DFT results

GGA-PBE predicts that La3O10Re2 (No. 12) has a spin polarization near the Fermi level of 8.52 % and a largest on-site spin moment of 0.238 μB.